According to PBE, VWO5 (Pmm2) has a distance from V to its farthest first-shell neighbor of 1.766 Å.
At the PBE level, VMo2Si6 (#69) (biaxially strained by +3% in the (100) plane) shows a distance from V to its farthest first-shell neighbor of 2.714 Å and a strain along the (100) plane normal of -0.964 %.
According to PBEsol, Nb2VN3 (#71) (3 GPa) has a distance from V to its farthest first-shell neighbor of 2.148 Å and a relative volume change of -0.915 %.
According to r²SCAN, Ti3Nb2VN6 (#38) (biaxially strained by +1.5% in the (001) plane) has a distance from V to its farthest first-shell neighbor of 2.132 Å and a strain along the (001) plane normal of -0.830 %.
At the PBEsol level, TiV2NbO8 (Cmmm) (-1% biaxial strain in the (001) plane) shows a distance from V to its farthest first-shell neighbor of 1.975 Å and a strain along the (001) plane normal of 0.746 %.
At the PBEsol level, RuVO4 (#65) (biaxially strained by +3% in the (001) plane) shows a distance from V to its farthest first-shell neighbor of 1.937 Å and a strain along the (001) plane normal of -2.353 %.
At the PBE level, TaVMoSi6 (#3) (6 GPa) shows a distance from V to its farthest first-shell neighbor of 2.748 Å and a relative volume change of -2.990 %.
At the PBEsol level, Sr2InVS6 (#25) (8 GPa) shows a distance from V to its farthest first-shell neighbor of 2.322 Å and a relative volume change of -12.52 %.
According to PBE, V2TaNbO8 (#71) (uniaxial strain ε = +1.6% along [001]) has a distance from V to its farthest first-shell neighbor of 2.074 Å and an avg. transverse strain εT of -0.240 %.
According to r²SCAN, Ti3VSi2Ge2 (#47) has a distance from V to its farthest first-shell neighbor of 2.886 Å.
According to PBEsol, Ti3VSi3Ge (#6) (biaxially strained by -1% in the (010) plane) has a distance from V to its farthest first-shell neighbor of 3.010 Å and a strain along the (010) plane normal of 1.017 %.
At the PBEsol level, ScZrTaV (#25) (biaxially strained by +2.25% in the (001) plane) shows a distance from V to its farthest first-shell neighbor of 3.435 Å and a strain along the (001) plane normal of -2.234 %.
At the PBE level, VNbO4 (#65) (uniaxial strain ε = +2% along [010]) shows a distance from V to its farthest first-shell neighbor of 2.070 Å and an avg. transverse strain εT of -0.309 %.
At the PBEsol level, betaII-Li3VO4 (3 GPa) shows a distance from V to its farthest first-shell neighbor of 1.716 Å and a relative volume change of -4.023 %.
At the r²SCAN level, Zr2WVO8 (#65) (biaxially strained by -1% in the (001) plane) shows a distance from V to its farthest first-shell neighbor of 2.153 Å and a strain along the (001) plane normal of 0.721 %.
According to PBE, Nb3VO8 (#10) (biaxially strained by -3% in the (001) plane) has a distance from V to its farthest first-shell neighbor of 1.993 Å and a strain along the (001) plane normal of 3.413 %.
At the PBEsol level, VSe (#63) (8 GPa) shows a distance from V to its farthest first-shell neighbor of 2.504 Å and a relative volume change of -7.621 %.
According to PBEsol, MgBiVO5 (#14) (biaxially strained by +1.6% in the (001) plane) has a distance from V to its farthest first-shell neighbor of 1.737 Å and a strain along the (001) plane normal of -1.384 %.
At the PBEsol level, V2W3 (#12) (uniaxial strain ε = +1.2% along [001]) shows a distance from V to its farthest first-shell neighbor of 3.094 Å and an avg. transverse strain εT of -0.427 %.
At the PBE+D3(BJ) level, VPtTe4 (#10) (biaxially strained by +1% in the (001) plane) shows a distance from V to its farthest first-shell neighbor of 2.720 Å and a strain along the (001) plane normal of -1.062 %.
According to PBEsol, InCrV2O8 (#12) (biaxially strained by -1% in the (001) plane) has a distance from V to its farthest first-shell neighbor of 1.777 Å and a strain along the (001) plane normal of 0.806 %.
At the PBE level, VNb2TaO8 (#10) (uniaxial strain ε = +1% along [100]) shows a distance from V to its farthest first-shell neighbor of 2.009 Å and an avg. transverse strain εT of -0.393 %.
At the PBE+D3(BJ) level, CrVS4 (#10) (biaxially strained by -4.5% in the (001) plane) shows a distance from V to its farthest first-shell neighbor of 2.307 Å and a strain along the (001) plane normal of 4.342 %.
According to PBEsol, Ti5VO10 (Amm2) (+2% biaxial strain in the (001) plane) has a distance from V to its farthest first-shell neighbor of 2.130 Å and a strain along the (001) plane normal of -2.952 %.